According to r2SCAN meta-GGA, Cu$_{3}$RuSr$_{2}$Ge$_{4}$ in P-4m2 has a second-order elastic constant C$_{11}$ of 141 GPa, a second-order elastic constant C$_{12}$ of 48.4 GPa, a second-order elastic constant C$_{13}$ of 64.6 GPa, a second-order elastic constant C$_{33}$ of 132 GPa, a second-order elastic constant C$_{44}$ of 52.3 GPa and a second-order elastic constant C$_{66}$ of 35.1 GPa.
At the r2SCAN+rVV10 level, C$_{2}$H$_{5}$Cl in P2$_{1}$/c shows a DOS effective mass m$_{d}$* of the conduction band of 3.9 m_e, an effective density of states in the conduction band at room temperature of 1.9e+20 per cm³, an energy separation between the two lowest conduction bands of 0.00 eV, a hole mass of 4.3 m_e, a hole density-of-states effective mass of 7.2 m_e and a 300 K effective density of valence-band states N$_{V}$ of 4.8e+20 per cm³.
At the r2SCAN+SOC level, Be$_{2}$Na$_{2}$Si$_{3}$O$_{9}$ in Pnma shows a hole-band spin splitting of 0.00 meV, a valence-band spin-splitting strength α$_{v}$ of 0.00 eV Å, a spin-splitting energy ΔE (CB) of 0.00 meV and a conduction band spin splitting parameter α$_{c}$ of 0.00 eV Å.
At the r2SCAN meta-GGA level, NaSeH in R3m shows a hydrostatic pressure coefficient of the energy gap of 121 meV/GPa, a calculated dE_g/d ln V of -2.43 eV, a calculated volume deformation potential of the minimum direct band gap of -2.43 eV and a bulk modulus (K) of 20.0 GPa.